HSEsol predicts that BaSr3Ni4Si4 [I4mm] has a density of states within about 0.4 eV of the Fermi energy of 0.504 states/eV per atom. SOGGA predicts that PdCu2 [C2/m] (uniaxial strain ε = +2.4% along [100]) has a density of states within about 0.2 eV of the Fermi energy of 0.386 states/eV per atom, an E(ε) − E(0) of 2.530 meV/atom and a σ_uniaxial (tensile > 0) of 2.685 GPa.